At the r2SCAN meta-GGA level, Al2La3Sr (Pmc21) shows a modulus of rigidity of 18.6 GPa, an elastic modulus (E) of 47.6 GPa, a Poisson's ratio ν of 0.28, a volumetric mass density of 4.87 g/cm3, a bulk modulus (K) of 35.9 GPa and a universal anisotropy index (5G_V/G_R + K_V/K_R − 6) of 0.19.